Simulation summary

VASP (PBE+U) predicts that the cadmium impurity in a 700-nanometer Ga15In21N36 film doped to a level of 1 × 10¹⁷ per cubic centimeter has a solar efficiency of 23.4 %.